Computed values

zincblende boron phosphide, W_{B} center, net charge: +1, number of unpaired electrons: 2 by DFT-HSE06 (remark: from a small supercell, whose images affect the defect strongly) -> W–P interatomic distance (4 closest P neighbours) 2.26 Å, W–P stretching force constant for the 4 nearest P neighbors 19.7 eV/Å²
zinc-blende GaP in F-43m, W on Ga's site, charge +1, 2 unpaired electrons by DFT-PBEsol (remark: from a small supercell, whose images affect the defect strongly) -> W–P interatomic distance (4 closest P neighbours) 2.34 Å, W–P stretching force constant for the 4 nearest P neighbors 11.5 eV/Å²